Computed values

According to optB88-vdW//rev-vdW-DF2, Ru(C6H6)(chd)* → Ru(cyclo[CCHCHCHCHCH])(chd)* + H* on Ru(0001) with 7.5 CO/nm² preadsorbed (1.59 nm² cell, chd: 1,3-cyclohexadiene) (remark: the same calculation in rev-vdW-DF2 missed its lab check on clean surfaces' barriers; the clean surface's cell may differ in width) has a transition-state destabilization relative to the clean surface, both energies referenced to the gas (positive = less stable) of 0.18 eV.
According to binary-encounter-Bethe (BEB) theory on G0W0 levels//ωB97X-D3(BJ), gaseous GeH3(SiH3) (name: (silyl)germane) (remark: not checked against measurements) has a k_iz (Maxwellian, T_e = 2 eV) of 2.4e-16 m³/s, a k_iz (Maxwellian, T_e = 3 eV) of 2.2e-15 m³/s, a k_iz (Maxwellian, T_e = 5 eV) of 1.5e-14 m³/s and a k_iz (Maxwellian, T_e = 10 eV) of 7.7e-14 m³/s.
According to harmonic transition-state theory on optB88-vdW//rev-vdW-DF2, the reaction Pt(CH3)2(CO)2* → Pt(CH2)(CH3)(CO)2* + H* on Si-terminated PtSi(011) (axes b < a < c) precovered with 5.7 I per nm² (1.58 nm² cell) (remark: the same calculation in rev-vdW-DF2 missed its lab check on clean surfaces' barriers; the surface itself rearranges; may be too fast, as any rise to the separated fragments isn't counted) has a log10 of the forward rate constant in s⁻¹ at 200 °C of -14.2, a log10 of the forward rate constant in s⁻¹ at 300 °C of -9.7, a log10 of the forward rate constant in s⁻¹ at 400 °C of -6.4 and a log10 of the reactive sticking probability at 300 °C, assuming no blocking by the layer of -22.0.
At the hybrid DFT (HSE06) level, vanadium (V, which isn't a vacancy) on Si's site in 4H-SiC in P63mc (4H polytype, charge 0, spin 1/2, on the quasi-cubic site of Si, about Cs symmetry, nucleus: Si with 4 C at 1.87 to 1.90 Å, 3.07 Å from the atom with the most spin, mean of 2 alike) (remark: the isotropic part lacks core polarization) shows a ²⁹Si principal hyperfine coupling constant (smallest in magnitude) of -24.3 MHz, a median-magnitude eigenvalue of A(²⁹Si) of -24.7 MHz and a largest-magnitude principal value of the ²⁹Si hyperfine tensor of -29.5 MHz.
According to r2SCAN with HSE06 band edges, Sn substituting for P (Sn(P)) in InAl3P4 in P-43m (alloy with ordered site occupancies) (remark: this method missed its lab check) has a minimum stable charge q_min of -1 e.
At the r2SCAN+rVV10 level, an unsupported 6-cation-layer ZrO2 (-111) slab cleaved from the monoclinic P21/c phase (Nd-doped in the first subsurface cation layer, 2 Nd on Zr sites and 1 oxygen vacancy per 44 Å², unpassivated) (remark: this method missed its lab check; includes a move of the O vacancy to the surface) shows a neodymium segregation energy relative to the mid-slab position, negative values favorable of -0.456 eV per Nd.
At the LAK on r2SCAN geometries level, an O atom (bonded to 2 In and 2 Ga; 3.94 Å from the defect) at interstitial H (charge +1; as a hydroxyl; nearest metals Ga at 2.5 Å, In at 2.6 Å, Ga at 2.6 Å, Ga at 2.7 Å and In at 2.8 Å) in amorphous indium-gallium oxide (1:1 In:Ga) (remark: such values missed their lab check; a learned potential made the glass; includes a lasting rearrangement of the glass) shows a nuclear quadrupole coupling constant C_Q of ¹⁷O of -2.99 MHz.
According to DFT (r2SCAN), an O atom (bonded to 3 In and 2 Zn; 3.19 Å from the defect) at an O vacancy (charge +2; the missing O was bonded to 2 In and 1 Zn; nearest metals In at 2.1 Å, Zn at 2.2 Å, In at 2.3 Å, Zn at 2.6 Å and Zn at 3.2 Å) in amorphous indium-zinc oxide (1:2 In:Zn) (remark: not checked against measurements; a learned potential made the glass; without the cell's charged background, about 0.2 eV higher per unit of positive charge; with the core hole its sign may differ) has an O 1s binding energy shift in the initial-state approximation, relative to the O mean in the pristine film of 0.52 eV and an initial-state ΔBE(O 1s) vs. the same atom without the defect of 0.37 eV.
At the DFT (r2SCAN) level, a Ga atom (neighbours O at 1.77, 1.78 and 1.78 Å; nearest metal Ga at 2.88 Å; 2.45 Å from the defect) at an O vacancy (charge +2; the missing O was bonded to 3 Ga; nearest metals Ga at 2.1 Å, Ga at 2.4 Å, Ga at 2.5 Å, In at 3.2 Å and Ga at 3.3 Å) in amorphous indium-gallium oxide (1:2 In:Ga) (remark: such values missed their lab check; a learned potential made the glass) shows a C_Q (e²qQ/h) of ⁷¹Ga of 64.5 MHz and a η (EFG) of 0.09.
According to RPBE on rescaled PBEsol geometries, a freestanding 1.1-nm-thick (11-20)-oriented thin film of Co (cobalt metal) in P6_3/mmc (9-layer slab) (remark: not checked against measurements) has an E − E_bulk per atom at 0 K of 0.267 eV atom⁻¹ and an excess energy normalized by the nominal surface area at 0 K of 2.18 J/m2.
At the r2SCAN + a Boltzmann size-effect model level, tetragonal molybdenum monoboride ((100) single crystal, transport along [010], fully diffuse surface scattering (p = 0)) (remark: not checked against measurements; its bulk resistivity comes from a calculation that missed its lab check) shows a 295 K resistivity of a 5 nm-thick film of 22.1 micro-ohm cm, a 295 K resistivity of a 10 nm-thick film of 17.2 micro-ohm cm and a 295 K resistivity of a 20 nm-thick film of 14.5 micro-ohm cm.
According to HSE06 on r2SCAN geometries, an O atom (bonded to 2 Ga and 1 Zn at 1.84 to 1.96 Å) in amorphous InGaZnO_x (In/Ga/Zn molar ratio 3/1/1) (defect-free, melt-quenched sample 6) (remark: such values missed their lab check; a learned potential made the glass) has a nuclear quadrupole coupling constant C_Q of ¹⁷O of 6.20 MHz.